Computed values

BaMgTe2O7(010) surface [No. 40], outermost layer Ba, subsurface 2 O by r²SCAN => surface energy 0.52 J/m^2
YP5 (yttrium pentaphosphide) [No. 11], (10-1) surface plane, outermost layer 2 P, subsurface YP2 by r²SCAN => surface energy 0.92 J/m^2
CuRuF6(010) surface [No. 2], outermost layer F, subsurface 2 F by r²SCAN => surface energy 0.18 J/m^2
NdP5(100) surface [No. 11], outermost layer Nd, subsurface 3 P by r²SCAN => surface energy 0.70 J/m^2